Calculated properties

crystal, symmetry, case, functional, remark, result, observed
Fe-Pt-Pd compound Fe2Pt3Pd2, C2/m, uud state, WC, -, maximum local spin moment 2.977 Bohr magnetons; energy relative to the FM-initialized state 149.3 meV per Fe atom, -
CsVCl3, P63/mmc, +1.5% biaxial strain in the (0001) plane, r2SCAN+rVV10, "doubtful: the run may have ended in a false, metastable or unconverged electronic or spin state", maximum local spin moment 1.994 Bohr magnetons, "unstrained CsVCl3 (CsNiCl3 type, P63/mmc): ordered moment = 1.9 μB (single crystal, for V, extrapolated to 0 K)"
BaVF6 (barium vanadium fluoride), R-3, -, GAM, doubtful, maximum local spin moment 1.049 Bohr magnetons, -
CaReF6 (calcium rhenium fluoride), R-3, "uniaxial [0001] strain of -2.4%, laterally clamped", LDA, -, maximum local spin moment 2.160 Bohr magnetons, -
GdAlH6 (gadolinium aluminum hydride), R-3m, keeping the PrAlH6 lattice, TASK, -, maximum local spin moment 6.758 Bohr magnetons, -
MgMnSe2, P-4m2, -1% biaxial strain in the (001) plane, mTASK, "doubtful: the cells may be in different spin or electronic states, so their differences needn't come from the stated change", maximum local spin moment 4.582 Bohr magnetons, -
RuScSrBaO6, F-43m, -, r2SCAN+rVV10, not the ground state, maximum local spin moment 1.742 Bohr magnetons, -
BaAgCrTe3 (barium silver chromium telluride), P2_1/m, (010)-layered antiferromagnetic order, MS1, -, maximum local spin moment 3.174 Bohr magnetons, -